DFT results

compound & symmetry & method & computed energy gap [eV] \\
\hline
C18H16N2S4 & P-1 & N12 & 0.7 \\